Computed values

Within r2SCAN, a freestanding 3.05-nm-thick (001)-oriented thin film of TiAl (titanium aluminide) (No. 123) (Miller indices referred to the 4-atom cell, 15-layer slab with symmetric Al termination, T = 300 K, transport along [1-10], atomic-sphere projection) is found to have a fraction of the ballistic conductance carried by surface states (more than 75% of their weight within 5 Å of the surface) of 4 %.